Calculated properties

1. isolated Ru adatom on Ta(110) whose top layer contains Pb at a fraction of 1/4: r2SCAN+rVV10 (remark: not checked against measurements; the search for paths was incomplete; a saddle lies slightly off the traced path; a lower route may have been missed; the added element's arrangement is assumed) exchange diffusion barrier with a surface atom 0.937 eV